1. Ga<sub>2</sub>AlP<sub>3</sub> (space group P3m1, trigonal): GFN1-xTB (tight binding) cell volume per atom 22.1 Å³ per atom